DFT results

[HSE06] baddeleyite-type HfO2, defect pair of a Ca substitutional on Hf and the H interstitial, charge 0, spin 1/2, about C1 symmetry, nucleus: Hf with 7 O at 2.07 to 2.16 Å, 2.07 Å from the atom with the most spin (remark: this charge is never the stable one): integrated spin magnetization in the atom's Voronoi volume = -0.018 electrons, local s-channel spin population (PAW-sphere projection) = -0.001 electrons, integrated p spin density inside the atomic PAW sphere = -0.001 electrons, d-orbital spin population in the atom's PAW sphere = -0.018 electrons
[PBEsol on HSE06 geometries] 4H-SiC (P63mc), native Si interstitial, 4H polytype, charge +1, spin 1/2, about C1 symmetry, nucleus: Si with 4 C at 1.87 to 1.89 Å, 2.93 Å from the atom with the most spin (remark: this charge is never the stable one; probably depends on the cell's size; sensitive to the k-mesh): integrated spin magnetization in the atom's Voronoi volume = 0.026 electrons